Calculated properties

At the HSE level, Li2O6PuY (space group R-3, #148) shows a theoretical least direct gap of 3.37 eV.